Pb₃STe₂ in Cmcm was studied in optB86b-vdW (remark: doubtful: it includes the strain energy of another functional's geometry), where its E − E(I4/mmm ordering) equals -3.313 meV atom⁻¹.

Ta₃NbC₄ in Pmmm was studied in SevenNet-l3i5 (machine-learned potential), where its E − E(I4/mmm ordering) equals -0.045 meV atom⁻¹.

Within PBE, YSc₂InN₄ in Cccm (remark: doubtful: it includes the strain energy of another functional's geometry) is found to have an E − E(I4/mmm ordering) of -23.86 meV atom⁻¹.

Within SCAN, In₃PSb₂ in Cmmm (remark: doubtful: it includes the strain energy of another functional's geometry) is found to have an E − E(I4/mmm ordering) of 12.85 meV atom⁻¹.